Simulation summary

| Compound | Space group | Case | Method | Remark | Result |
|---|---|---|---|---|---|
| interstitially incorporated O₂ molecule in amorphous indium-zinc oxide (In:Zn molar ratio of 1:2) | - | at a site beside a void where it rests at charge 0 as a triplet O2 molecule, with O bonded to Zn at 2.44 Å, and O bonded to Zn at 2.21 Å, Zn at 2.38 Å, Fermi level at the conduction band minimum, against O2 gas | r2SCAN meta-GGA | a learned potential made the glass; not checked against measurements, and a related check on crystals missed; without dispersion; one site in one model | formation energy (charge -1) 0.30 eV |
| monoclinic HfO2 | P21/c | interstitial Co, charge -1, atom: O with 4 Hf at 2.09 to 2.35 Å, 2.9 Å from the defect | PBEsol ΔSCF on r2SCAN geometries | such values missed their lab check | core-level O 1s binding-energy shift (relative to the same site in the perfect crystal) -0.55 eV; core-level O 1s binding-energy shift (relative to the mean over O's sites in the perfect crystal) -0.32 eV |
| interstitial Ag in amorphous Al₂O₃ | - | charge +1, mean over cells | r2SCAN+rVV10 on r2SCAN geometries | not checked against measurements; a learned potential made the glass; a lower path may be missing; the glass settles at the lowest site, which raises the barrier | barrier to migrate 10 Å from its lowest site 2.53 eV |
| amorphous Al2O3 on amorphous InGaZnO4 | - | O atom (bonded to 1 Ga at 1.81 Å, 1 In at 2.06 Å and 1 Zn at 2.08 Å; 4.4 Å from the defect's centre; 4.9 Å into the amorphous InGaZnO4 from the interface) at a Ga vacancy with added 2 H (charge +1; 2.0 Å into the amorphous InGaZnO4 from the interface) in a stack | HSE06 ΔSCF | atoms' shifts narrowly missed their lab check; one small model of the interface; includes a wider rearrangement of the stack | core-level O 1s binding-energy shift (relative to the same atom without the defect) 0.20 eV |
| α-GaN | - | Ca_Ga-Fᵢ complex, charge -1, spin 1/2, about C1 symmetry, nucleus: N with 3 Ga at 1.89 to 2.04 Å and 1 Ca at 2.40 Å, with the most spin | DD-PBE0 on HSE06 geometries | - | isotropic ¹⁴N hyperfine coupling a 24.0 MHz; axial ¹⁴N hyperfine coupling b (A∥ = a + 2b) 36.4 MHz; quadrupole coupling eQVzz/h of ¹⁴N 4.13 MHz; net spin on the atom (in its Voronoi cell) 0.765 electrons |
| a-InGaO (In:Ga = 2:1) | - | O atom (bonded to 2 In and 1 Ga; to 3 In and 1 Ga without the defect; 3.95 Å from the defect) at an O vacancy with one H 2.6 Å away (charge -1; as H on metal; the missing O was bonded to 2 In and 1 Ga; the metals nearest to the vacant site are In at 1.4 Å, In at 1.9 Å, Ga at 2.2 Å, In at 3.4 Å and In at 3.4 Å) | HSE06 on r2SCAN geometries | such values missed their lab check; a learned potential made the glass; metals trap two of the electrons, and in HSE06 such forms are almost never as stable as charge +1; the sign means little, as η is near 1 | quadrupole coupling C_Q of ¹⁷O 2.41 MHz |
| the reaction CH3CH(CH3)OH* → CH3C(CH3)OH* + H* on Rh(111) precovered with 3.0 PF3 per nm² | - | 1.01 nm² cell | r2SCAN+rVV10//rev-vdW-DF2 | the same calculation in rev-vdW-DF2 missed its lab check on clean surfaces' barriers; any barrier to entering the layer is left out; the slab's lower magnetic state isn't used | energy of the transition state relative to the gas-phase reactant -0.44 eV |
| a-In–Ga–Zn–O with cation ratio In:Ga:Zn = 1:3:2 | - | Zn atom (bonded to 3 O and 1 H; to 4 O without the defect; 1.82 Å from the defect) at an O vacancy with one H 2.2 Å away (charge -1; as H on metal; the missing O was bonded to 3 Ga; the metals nearest to the vacant site are Ga at 1.6 Å, Ga at 1.6 Å, Ga at 2.5 Å, Ga at 3.2 Å and Ga at 3.3 Å) | HSE06 on r2SCAN geometries | such values missed their lab check; a learned potential made the glass; metals trap two of the electrons, and in HSE06 such forms are almost never as stable as charge +1 | quadrupole coupling C_Q of ⁶⁷Zn 28.4 MHz |
| C | Fd-3m | Al on C's site next to N on C's site, charge -1, spin 1/2, about Cs symmetry | HSE06 hybrid DFT | - | net spin on all the Al atoms 0.00 electrons; net spin on all the C atoms 0.79 electrons; net spin on all the N atoms 0.21 electrons |
| clean Ge(111)-2×2 with adatoms | - | neutral Ga atom on Ge's site, 1.66 nm² cell | RPBE//r2SCAN+rVV10 | r2SCAN+rVV10 missed its lab check; may include the trapping of the dopant's carrier | segregation energy from the sixth atomic layer to an adatom's place (negative if favourable) -0.20 eV; segregation energy from the sixth atomic layer to the top atomic layer (a site that bears an adatom) (negative if favourable) 0.01 eV; segregation energy from the sixth atomic layer to the top atomic layer (a threefold site) (negative if favourable) 0.23 eV; segregation energy from the sixth atomic layer to the second atomic layer (negative if favourable) 0.41 eV; segregation energy from the sixth atomic layer to the third atomic layer (negative if favourable) -0.14 eV |
| ZB GaAs | - | vanadium substitutional on Ga, charge 0, spin 1, about Td symmetry, nucleus: As with 3 Ga at 2.45 to 2.46 Å and 1 V at 2.47 Å, 2.47 Å from the atom with the most spin, mean of 4 alike | PBEsol on HSE06 geometries | - | quadrupole coupling eQVzz/h of ⁷⁵As -72.8 MHz; net spin on the atom (in its Voronoi cell) -0.030 electrons |
| a-InGaO (In:Ga = 1:5) | - | O atom (bonded to 1 In and 2 Ga; 3.11 Å from the defect) at an O vacancy holding one H (charge -1; as H on metal; the missing O was bonded to 1 In and 2 Ga; nearest metals Ga at 1.6 Å, Ga at 2.0 Å, In at 2.2 Å, Ga at 3.3 Å and Ga at 3.3 Å) | r2SCAN meta-GGA | not checked against measurements; a learned potential made the glass; metals trap two of the electrons, and in HSE06 such forms are almost never as stable as charge +1; without the cell's charged background, about 0.2 eV higher per unit of positive charge; with the core hole its sign may differ | initial-state O 1s binding-energy shift (relative to its element's mean in the defect-free film) 0.02 eV; initial-state O 1s binding-energy shift (relative to the same atom without the defect) -0.29 eV |